First-principles data

When the intermediate in the aqueous cleavage of the Si-Si bond of SiH-Si under the dimer of a nine-atom cage cut from Si(100) and capped with H (a cluster model of silicon) by F⁻ (3 further explicit waters, etchant at 1 mol/L, direct path with no adduct; at this point: with the bond broken and a new group on the center) is calculated with B3LYP-D4/C-PCM, the silicon–silicon separation along the bond to the leaving group is 3.663 Å, the Si–F distance to the incoming group is 1.684 Å and the angle between the newly bound group and the leaving group at the reaction center is 168 degrees.
We ran B3LYP-D4/C-PCM on the second transition state in the aqueous cleavage of the Si-Si bond of Si(AsH2)(SiH3)(OH)-SiH3 (a cluster model of silicon with arsenic) by OH⁻ (3 further explicit waters, etchant at 1 mol/L, associative path; at this point: Si-Si breaks) and found that its silicon–silicon separation along the bond to the leaving group is 3.453 Å and its absolute value of the imaginary frequency is 54 1/cm.
We ran B3LYP-D4/C-PCM on the third intermediate in the aqueous oxidation of the Si-Si bond of SiH(SiH3)F-SiH3 (a cluster model of silicon) by HO2⁻ (3 further explicit waters, etchant at 1 mol/L, multistep oxidation; at this point: adduct) and found that its silicon–silicon separation along the bond to the leaving group is 2.365 Å, its Si–O distance to the incoming group is 1.871 Å and its angle between the newly bound group and the leaving group at the reaction center is 87 degrees.
We ran B3LYP-D4/C-PCM on the intermediate in the aqueous cleavage of the Si-Si bond of SiH(GeH3)2-SiH3 (a cluster model of SiGe) by water (3 further explicit waters, in pure water, direct path with no adduct; at this point: with the bond broken and a new group on the center) and found that its silicon–silicon separation along the bond to the leaving group is 4.047 Å, its Si–O distance to the incoming group is 1.678 Å and its angle between the newly bound group and the leaving group at the reaction center is 48 degrees.
When the first transition state in the aqueous cleavage of the Si-Si bond of Si(SiH3)(NH2)(OH)-SiH3 (a cluster model of silicon with nitrogen) by water (3 further explicit waters, in pure water, associative path; at this point: Si-O forms and 2 H transfers) is calculated with B3LYP-D4/C-PCM, the silicon–silicon separation along the bond to the leaving group is 2.345 Å, the absolute value of the imaginary frequency is 236 1/cm, the forming Si–O bond distance is 2.235 Å and the ∠(incoming group···central atom–leaving group) is 81 degrees.
We ran ωB97X-D3(BJ) on the reactant complex of the gas-phase oxidative addition Rh(C2H4)(acac) + Si2H6 → Rh(C2H4)(SiH3)2(acac) (singlet; acac: acetylacetonate) and found that its length of the silicon–silicon bond that breaks during the reaction is 2.33 Å, its Mayer bond order of the breaking Si–Si bond is 0.92, its Rh–Si bond length (shorter bond formed by the reaction) is 2.30 Å, its MBO of the shorter Rh–Si bond formed by the reaction is 0.76, its bond distance d_Rh–Si of the longer bond created by the reaction is 3.28 Å and its Mayer bond order (MBO) of the longer Rh–Si bond made in the reaction is 0.08.
We ran B3LYP-D4/C-PCM on the second transition state in the aqueous cleavage of the Si-Si bond of Si(BH3⁻)(SiH3)(OH)-SiH3 (a cluster model of silicon with boron) by water (3 further explicit waters, in pure water, direct path with no adduct; at this point: 2 H transfers) and found that its silicon–silicon separation along the bond to the leaving group is 4.355 Å and its absolute value of the imaginary frequency is 670 1/cm.
We ran B3LYP-D4/C-PCM on the second intermediate in the aqueous cleavage of the Si-Si bond of SiH(SiH3)2-SiH3 (a cluster model of silicon) by F⁻ with NH4⁺ (3 further explicit waters, etchant at 1 mol/L, its parts already together, associative path; at this point: with the bond broken and a new group on the center) and found that its silicon–silicon separation along the bond to the leaving group is 4.437 Å.
When the first transition state in the aqueous oxidation of the Si-Si bond of SiH2(OH)-Si(OH)3 (a cluster model of silicon) by H2O2 (3 further explicit waters, etchant at 1 mol/L, multistep oxidation; at this point: Si-O forms and 2 H transfers) is calculated with B3LYP-D4/C-PCM, the silicon–silicon separation along the bond to the leaving group is 2.358 Å, the absolute value of the imaginary frequency is 518 1/cm, the forming Si–O bond distance is 1.987 Å and the ∠(incoming group···central atom–leaving group) is 92 degrees.
We ran B3LYP-D4/C-PCM on the fourth transition state in the aqueous cleavage of the Si-Si bond of SiH-Si across the dimer of a nine-atom cage cut from Si(100) and capped with H (a cluster model of silicon) by F⁻ (3 further explicit waters, etchant at 1 mol/L, associative path; at this point: H transfer) and found that its silicon–silicon separation along the bond to the leaving group is 4.298 Å and its absolute value of the imaginary frequency is 994 1/cm.
We ran B3LYP-D4/C-PCM on the second intermediate in the aqueous cleavage of the Si-Si bond of Si(OH)3-SiH3 (a cluster model of silicon) by OH⁻ (6 further explicit waters, etchant at 1 mol/L, associative path; at this point: with the bond broken and a new group on the center) and found that its silicon–silicon separation along the bond to the leaving group is 4.438 Å.
When the second transition state in the aqueous oxidation of the Si-Si bond of SiH2(OH)-SiH(SiH3)2 (a cluster model of silicon) by HO2⁻ (3 further explicit waters, etchant at 1 mol/L, multistep oxidation; at this point: Si-O forms, Si-Si breaks, O-O breaks and H transfer) is calculated with B3LYP-D4/C-PCM, the silicon–silicon separation along the bond to the leaving group is 2.517 Å and the absolute value of the imaginary frequency is 235 1/cm.